formula	symmetry	system	functional	remark	result
CaZnSbH	P4/nmm	-	r2SCAN+rVV10	-	average volume per atom 19.0 Å³/atom
HgBeS2	I-42d	-	r2SCAN	-	density ρ 5.92 g cm⁻³; decomposition energy (negative if stable) 45 meV per atom; E_coh per atom 3.23 eV atom⁻¹
orthorhombic AsNiTa	Pnma	-	r2SCAN+rVV10	-	average volume per atom 13.9 Å³/atom
ThSi2-type YSi2	I41/amd	-	r2SCAN	-	enthalpy of formation -0.56 eV atom⁻¹
chalcopyrite GeP₂Zn	I4̄2d	(213) slab	r2SCAN	-	E_surf 1.00 J m⁻²
cubic Laves phase LaRu₂	-	-	PBEsol	-	enthalpy of formation -0.06 eV atom⁻¹
triclinic Cr₈O₂₁	P1̄	-	r2SCAN	-	magnetic moment 0.00 Bohr magnetons per atom
tetragonal B₄Ca₅O₁₄Te	P4/mnc	-	HSE06	-	computed direct band gap 4.91 eV
hexagonal BFe₆Ga₂	P6̄2m	-	r2SCAN	-	enthalpy of formation -0.14 eV atom⁻¹
cubic Cs₄F₁₂Hg₃K	Im3̄m	(100) slab	r2SCAN	-	E_surf 0.30 J m⁻²
orthorhombic AlPS₄	P222	-	r2SCAN+rVV10	-	magnetic moment 0.00 Bohr magnetons per atom
Mn2FeGa3	Cmce	-	r2SCAN	-	magnetic moment 0.00 Bohr magnetons per atom
hexagonal MoP	P6̄m2	-	r2SCAN	-	modulus of rigidity 146 GPa; elastic modulus (E) 363 GPa
AgSnF6	P-1	-	r2SCAN	-	K_0 23 GPa
tetragonal CeCo₉Ge₄	I4/mcm	-	r2SCAN	the magnetic order is undecided	largest atomic magnetic moment 1.85 μ_B; volume magnetization μ_0M 0.88 T; magnitude of the spin polarisation of the Fermi-level density of states 3 %; energy gain of the FM state over the most stable alternative spin configuration 5 meV per magnetic atom
monoclinic Mg₂O₇Ta₂	P2₁/c	-	G₀W₀@r2SCAN (with r2SCAN's spin-orbit coupling added)	-	computed min. direct gap (G0W0, incl. SOC) 5.86 eV; computed difference between the direct and fundamental band gaps (G0W0+SOC) 0.08 eV